According to PBEsol, MgZnTe2 (space group R3m) has a volume of 30.5 Å³/atom.

At the PET-OMAD-S+D3(BJ) (machine-learned potential) level, In2ScGaAl4N8 (space group Cm) shows a volume of 12.0 Å³/atom.

At the PBE level, BaSrZr2O6 (space group I4mm) shows a volume of 14.9 Å³/atom.

At the PET-MAD-S 1.6+D3(BJ) (machine-learned potential) level, TiSn4S10 (space group C2/m) shows a volume of 22.3 Å³/atom.

At the PET-OMat-S (machine-learned potential) level, NaLiGaH2 (space group I4mm) shows a volume of 13.0 Å³/atom.

At the MACE-MPA-0 (machine-learned potential) level, AlGa3As4 (space group Cm) shows a volume of 23.7 Å³/atom.

At the Stillinger-Weber (force field) level, ZnCd3Se4 (space group P-43m) shows a volume of 26.4 Å³/atom.

According to PET-OMAD-S (machine-learned potential), Al7InSb7As (space group Cm) has a volume of 28.9 Å³/atom.

At the MACE-MPA-0 (machine-learned potential) level, Ag2In3 (space group P-3m1) shows a volume of 23.8 Å³/atom.

At the r2SCAN level, SiGe3 (space group Cmcm) shows a volume of 22.0 Å³/atom.

At the r2SCAN level, KRb2Bi (space group F-43m) shows a volume of 43.3 Å³/atom.

At the r2SCAN level, LiZnSb (space group F-43m) shows a volume of 21.2 Å³/atom.